r2SCAN meta-GGA predicts that the (110) surface plane of RuGaAl in Fdd2, No. 43 has a surface energy σ of 2.0 J/m^2. r2SCAN meta-GGA gives the (11$\bar{2}$0) surface plane of YGa$_2$ in P6/mmm, No. 191 a surface energy σ of 1.4 J/m^2. r2SCAN meta-GGA predicts that the (11$\bar{2}$6) surface plane of ordered Ga$_{0.2}$Al$_{0.8}$N in R3m, No. 160 has a surface energy σ of 2.7 J/m^2. DFT-LDA predicts that the (131) surface of ScZr2Rh2PtIn3 in Amm2 has a surface energy σ of 1.5 J/m^2. r2SCAN+rVV10 gives the (110) surface plane of CsGa$_5$Te$_8$ in I$\bar{4}$m2, No. 119 a surface energy σ of 0.5 J/m^2. r2SCAN meta-GGA gives the (001) surface plane of ScTi$_4$C$_4$O in P4/nmm, No. 129 a surface energy σ of 0.8 J/m^2. r2SCAN meta-GGA gives the (110) surface plane of Ca$_4$YO$_5$ in I4/m, No. 87 a surface energy σ of 0.9 J/m^2. r2SCAN+rVV10 gives the (001) surface of (S4)(S6)(As4O6)2 in Cm a surface energy σ of 0.1 J/m^2. r2SCAN meta-GGA gives the (104) surface plane of BaPd$_2$Al$_2$ in P4/nmm, No. 129 a surface energy σ of 0.9 J/m^2. r2SCAN+rVV10 predicts that the (111) surface plane of IrPSe in P2$_1$3, No. 198 (remark: may be polar) has a surface energy σ of 2.1 J/m^2. r2SCAN meta-GGA gives the (011) surface plane of NbW$_3$ in Immm, No. 71 a surface energy σ of 3.7 J/m^2. r2SCAN+rVV10 gives the (10-11) surface of SrAgAs in P63/mmc a surface energy σ of 1.0 J/m^2.